[HSE06] tetragonal CaMgSn in P4/nmm: calculated minimum direct band gap = 0.28 eV, bandgap calculated with spin–orbit coupling (SOC) = 0.00 eV